Simulation summary

Within ωB97X-D3(BJ), gaseous PbO2⁺ (doublet, rearranged, cation of: lead dioxide) is found to have a Hirshfeld partial charge on lead of 1.14 e, a Hirshfeld charge q(O) per atom of -0.07 e, a Hirshfeld spin density on Pb of -0.04 and a Hirshfeld spin density on each oxygen atom of 0.52.
Within CCSD(T)//ωB97X-D3(BJ), gas-phase ligand exchange between WOCl₄ and Si₂H₆ to form WH(O)Cl₃ and SiH₃SiH₂Cl (remark: not checked against measurements) is found to have a H(products) − H(reactants) at 298 K of -8.0 kJ/mol.
CpH adsorbed on Si-terminated PtSi(011) (axes b < a < c) was studied in rev-vdW-DF2 (remark: this method missed its lab check on binding energies), where its harmonic free energy of adsorption at 10 Pa and 200 °C equals -0.76 eV, its harmonic free energy of adsorption at 10 Pa and 300 °C equals -0.48 eV and its harmonic free energy of adsorption at 10 Pa and 400 °C equals -0.19 eV.
the dissociation of an isolated ReF₂ molecule into ReF and F⁻ upon capture of a free electron was studied in CCSD(T)//ωB97X-D3(BJ) (remark: not checked against measurements; a ground state's spin is unsure), where its 0 K thermochemical limit for the reaction equals 1.99 eV.
The adsorbed product of the step Hf(NEtMe)4 → Hf(NEtMe)3* + NEtMe* on bare β-Si3N4(0001) (coverage 0.67 per nm²) was studied in r²SCAN on r²SCAN+rVV10 geometries (remark: the surface is metastable, as it has a lower form; the product may have lower forms), where its ΔE_vac relative to the adsorbate-free surface equals -2.16 eV.
Mo on C's site in C [Fd-3m] (charge +1, 1 unpaired electron) was studied in DFT (PBEsol) (remark: rough, as its electronic state depends on the k-points; sensitive to a small gap between the defect's levels), where its on-site IFC of Mo (softest axis) equals 32.3 eV/Å², its intermediate principal value of the onsite force-constant tensor Φii of the molybdenum atom equals 44.1 eV/Å² and its on-site force constant of Mo along the stiffest direction equals 44.7 eV/Å².
Within r2SCAN meta-GGA, tetragonal HfO₂:Sn (P42/nmc, Sn at 6.25% of cations) (on a (111) polar-phase template at -2% epitaxial strain, in its own energetically favored orientation, one Hf₃₀Sn₂O₆₄ quasirandom configuration) (remark: the same calculation in r2SCAN+rVV10 missed its lab check; the tetragonal cell is distorted, and is tetragonal only on average) is found to have a tr(ε^S)/3 (static, relative) of 22.8, a static permittivity normal to the film at fixed strain, with its fourfold axis at about 55° to the film's normal of 16.8, a smallest principal static relative permittivity, strain-clamped of 15.9, an intermediate principal value of the clamped static dielectric tensor of 20.5 and a largest principal static relative permittivity ε^S of 32.1.
TiO₂ in its anatase form ((001) layer biaxially strained by -1%, I41/amd space group) was studied in DD-PBE0 on r²SCAN+rVV10 geometries (remark: not checked against measurements), where its calculated band-gap energy equals 3.61 eV.
Within r²SCAN-D4//ωB97X-D3(BJ), gaseous TaBr5 (name: tantalum pentabromide) (remark: not checked against measurements) is found to have a vertical IP of 9.49 eV, an adiabatic ionisation potential (AIP) for forming the rearranged cation of 9.13 eV, a vertical EA of 2.34 eV, an adiabatic electron affinity Eea of 2.56 eV and an E(neutral) − E(anion) at the anion's equilibrium geometry of 2.68 eV.
bulk ZnO (P63mc) in which lanthanum occupies 2.78% of the zinc positions (impurity density 1.2×10²¹ cm⁻³) (neutral dopants in a periodic supercell, undoped r2SCAN lattice parameters, without SOC) was studied in TASK on r²SCAN geometries (remark: the same calculation in HSE06 missed its lab check), where its EF relative to the VB edge equals 3.191 eV, its blue shift of the absorption edge equals 1.264 eV, its electron optical effective mass equals 0.463 m0 and its unscreened Drude plasma energy equals 1.87 eV.
Within r2SCAN meta-GGA, O diffusing interstitially in w-AlN (path: the lowest for long-range travel, charge 0) (remark: not checked against measurements) is found to have a migration barrier Em of 1.76 eV, an activation volume for migration (positive when the barrier increases with pressure) of 0.9 Å3, a dE_m/dε for in-plane biaxial strain, (001) plane (ε > 0 in tension) of -128 meV/%, a minimum strain derivative of the migration barrier over orientations, uniaxial stress along [100] (tensile strain positive) of -68 meV/% and an upper limit over orientations of the slope of hopping barrier versus tensile strain, uniaxial loading along [100] of -1 meV/%.
Within scalar-relativistic MP2, an isolated neutral Al–Pt atom pair (lowest-energy state found, zero impact parameter, as a function of c.m. collision energy) (remark: not checked against measurements; lacks spin-orbit coupling, which matters here) is found to have a classical turning point at 1 eV of 1.645 angstrom, a classical turning point at 3 eV of 1.590 angstrom, a classical turning point at 10 eV of 1.462 angstrom, a classical turning point at 30 eV of 1.277 angstrom and a classical turning point at 100 eV of 1.034 angstrom.